Simulation summary

Compound	Symmetry	Method	Result
gallium antimonate	#113	DFT (r2SCAN)	atomic volume 10.8 Å³ per atom
NaPt	P63/mmc	r²SCAN+rVV10	formation energy per atom 0.10 eV atom⁻¹
tin difluoride	#107	DFT (r2SCAN)	net magnetization 0.00 μB per atom
VCsB₂O₆	#9	hybrid DFT (HSE06)	calculated electronic band gap 4.12 eV